DFT results

Q: What does TASK give for a 2D sheet of monoclinic Mo2S2SeTe (C2/m) (3L)?
A: The hole mass (harmonic mean over directions) is 1.164 m_e.

Q: What does DFT-PBEsol give for hexagonal Hf3B2Bi (P63/mmc) (remark: doubtful)?
A: The density of states within about 0.4 eV of the Fermi level is 0.407 states/eV per atom.

Q: What does DFT (r2SCAN) give for a carbon atom occupying a nitrogen lattice site (next to 1 Hf and 5 Ti) in orthorhombic HfZr2Ti5N4 (Pmm2) (substituted fraction x = 1/12)?
A: The lattice constant a is 3.140 Å, the lattice constant b is 7.381 Å, the lattice constant c is 7.146 Å, the mean distance from the doped site to its 6 nearest neighbours is 2.163 Å and the change in volume per atom is 0.487 %.

Task: estimate the DFT-PBEsol result for the (10-11) facet of rhombohedral Sn4SbP2 (R-3m) (10.5 Å thick film).
Answer: theoretical band gap 0.00 eV

Task: estimate the hybrid DFT (HSE06) result for a neutral Ba interstitial in BaAu3Si (I4mm) (25-atom cell).
Answer: density of states within about 0.4 eV of the Fermi level 0.305 states/eV per atom

Task: estimate the DFT-PBEsol result for orthorhombic VCoAs (Pnma).
Answer: lattice constant a 5.910 Å, lattice constant b 3.666 Å and lattice constant c 6.837 Å

Q: What does DFT (r2SCAN) give for the (11-20) facet of trigonal LaYCu2O4 (P-3m1) (9.2 Å thick film)?
A: The ionization energy is 3.61 eV.

Q: What does PET-OMat-S (machine-learned potential) give for trigonal Ni4Co8PdPt3 (P3m1)?
A: The energy of formation is 0.02 eV/atom.

Q: What does r2SCAN+rVV10 give for the (10-11) surface of Ba2SrSb2 (P-3m1) (12.3 Å film)?
A: The electron affinity is 1.70 eV.

Task: estimate the r2SCAN+rVV10 result for the (101) facet of tetragonal Hf4NiAl (P4/mcc) (4.1 Å thick film) (remark: doubtful: it includes the strain energy of another functional's geometry).
Answer: surface energy 2.16 J/m2

Q: What does GAM give for tetragonal HfTiMn2Cu8Ga4 (I4/mmm)?
A: The net moment is 0.52 μB/atom.

Task: estimate the hybrid DFT (HSE06) result for a platinum atom occupying a palladium lattice site in monoclinic SrPd4Al8 (C2/m) (substituted fraction x = 1/8).
Answer: density of states within about 0.4 eV of the Fermi level 0.235 states/eV per atom

Q: What does AM05 give for a beryllium atom occupying a zinc lattice site in stannite Cu2ZnGeTe4 (substituted fraction x = 1/5)?
A: The theoretical gap between filled and empty levels is 0.000 eV.

Task: estimate the HSEsol+SOC result for tetragonal BaAl2S4 (I422) (remark: doubtful).
Answer: hole mass (harmonic mean over directions) 0.859 m_e

Task: estimate the DFT (r2SCAN) result for the (11-20) surface of Zr2AlN (R-3m) (4.8 Å film).
Answer: surface energy 1.88 J/m2

Q: What does hybrid DFT (HSE06) give for the (110) facet of orthorhombic IrIn3 (Pnma) (11.1 Å thick film) (remark: doubtful: it includes the strain energy of another functional's geometry)?
A: The surface energy is 0.91 J/m2.

Q: What does r2SCAN+D3(BJ)-ATM give for a zinc atom occupying a silver lattice site in orthorhombic Ag2CdSnS2Se2 (Fmm2) (doped with 12.5% zinc)?
A: The theoretical widest gap near the Fermi level is 0.452 eV and the theoretical gap between filled and empty levels is 0.000 eV.

Task: estimate the hybrid DFT (HSE06) result for the (001) facet of monoclinic Pt2AuZn6 (C2/m) (15.7 Å thick film) (remark: doubtful).
Answer: work function 3.86 eV

Task: estimate the hybrid DFT (HSE06) result for the (11-20) surface of KScSe2 (R3m) (5.9 Å film).
Answer: theoretical smallest direct gap 2.345 eV

Task: estimate the DFT (r2SCAN) result for tetragonal K2NiF4 (I4/mmm) (remark: not the ground state).
Answer: largest spin moment on one atom 1.729 μB
Experimentally, K2NiF4 (I4/mmm) has an ordered moment of 2 μB (K2NiF4 type, for Ni).

Task: estimate the HSEsol+SOC result for the (11-20) surface of RbMgIrCl6 (P312) (12.5 Å film).
Answer: theoretical smallest direct gap 2.358 eV

Q: What does DFT (r2SCAN) give for a neutral missing silicon atom (next to 3 Mo, 5 Si and 2 Zr) in orthorhombic Zr2MoSi6 (C222) (36 atoms per supercell)?
A: The mean outward shift of the defect site's first shell of neighbours is -0.006 Å and the largest shift of a host atom is 0.148 Å.

Q: What does DFT (LDA) give for the (110) facet of tetragonal Zr2Ni2GaSb (I-42d) (8.4 Å thick film) (remark: doubtful: it includes the strain energy of another functional's geometry)?
A: The surface energy is 2.11 J/m2.

Task: estimate the HISS result for a 2D sheet of HfZrSnSe6.
Answer: theoretical gap between filled and empty levels 1.137 eV

Q: What does vdW-DF give for the (100) facet of tetragonal Nb2Co2In (P4/mbm) (7.0 Å thick film)?
A: The density of states within about 0.2 eV of the Fermi level is 0.984 states/eV per atom.

Q: What does PET-OMAD-S (machine-learned potential) give for orthorhombic B2NP (Pmc21)?
A: The shear modulus (Hill average) is 197.7 GPa, the Young's modulus (Hill average) is 456.6 GPa, the Poisson's ratio (Hill average) is 0.155, the Vickers hardness (empirical estimate) is 29.85 GPa, the longitudinal speed of sound in a polycrystal is 12.27 km/s and the transverse speed of sound in a polycrystal is 7.840 km/s.

Task: estimate the hybrid DFT (HSE06) result for a thin (100)-oriented layer of In8Al (~10 Å thick, outermost In replaced by Pb).
Answer: work function 3.72 eV

Task: estimate the DFT (r2SCAN) result for a silicon atom occupying an antimony lattice site in rhombohedral In5NAs3Sb (R3m) (substituted fraction x = 1/4).
Answer: substitution energy 0.68 eV

Task: estimate the rSCAN result for a neutral missing strontium atom in rhombohedral RaSrBr4 (R-3m) (24 atoms per supercell).
Answer: net spin moment of the cell 2 μB and largest spin moment on one atom 0.162 μB

Task: estimate the hybrid DFT (HSE06) result for a neutral native fluorine interstitial in trigonal CsLiHgF6 (P312) (27 atoms per supercell) (remark: doubtful: the cells may differ in a second way, such as a distortion that only some of them made, so their differences needn't come from the stated change).
Answer: density of states within about 0.4 eV of the Fermi level 0.287 states/eV per atom

Q: What does PET-OMAD-S (machine-learned potential) give for As substituting for Sb in PtSbSe (P3m1) (1 in 9)?
A: The substitution energy is 0.29 eV.

Q: What does hybrid DFT (HSE06) give for the (010) facet of triclinic CdGe2O5 (P-1) (9.9 Å thick film)?
A: The surface energy is 1.15 J/m2.